Within r2SCAN and r2SCAN+rVV10, SiTeS in P21/c is found to have an electronic dielectric constant of 5.71, an ε_ionic of 1.29, an optical refractive index of 2.39, an optical anisotropy Δn of 0.387, a reflectance in the transparent region below the gap of 0.168 and an electronic polarisability of 12.7 Å³ per formula unit.